r²SCAN with semicore states run on low-density amorphous InGaZnO4 (5.24 g/cm³), O atom (bonded to 1 In, 1 Ga and 1 Zn at 1.82 to 2.11 Å) (the higher in coupling of 2 such), no defects, quench #1 (remark: such values missed their lab check; a learned potential made the glass) finished: nuclear quadrupole coupling constant C_Q of ¹⁷O = 4.73 MHz